K₄PtNiH₄ in #123 was studied in PBEsol, where its a equals 4.024 angstrom, its c-axis length equals 11.98 angstrom, its calculated density equals 3.546 g cm⁻³, its mean nearest-neighbour distance equals 2.075 angstrom and its shortest interatomic contact equals 1.564 angstrom.